With GGA-PBEsol, we obtain for zinc-blende BeS (F-43m) (uniaxial strain ε = -1% along [110]) an elastic strain energy of 0.778 meV atom⁻¹ and a tension-positive uniaxial stress of -1.731 GPa.

With BEEF-vdW, we obtain for NiAs-type AlAs ([0001] axis strained by +2%, remaining dimensions unchanged) a lowest zone-centre optic mode frequency (negative when imaginary) of 130.1 cm-1.